DFT results

NbTaAl$_{6}$ (C2/m, #12), (001) in-plane biaxial strain of +1% | r2SCAN+rVV10 | calculated energy gap: 0.00 eV
WMoGeSi3 (P4mm), +1% biaxial strain in the (001) plane | DFT (r2SCAN) | atomic volume: 14.0 Å³/atom
MgMnSi$_{2}$O$_{6}$ (C2/c, #15) | PBE+U | formation enthalpy: -3.00 eV per atom
Co$_{2}$Ni$_{2}$SiGe (Pm, #6), -0.75% uniaxial strain parallel to [001] | DFT (PBE) | density of states within about 0.4 eV of the Fermi energy: 0.783 states/eV per atom | total energy per atom referenced to zero strain: 0.376 meV atom⁻¹ | uniaxial normal stress (compression negative): -1.520 GPa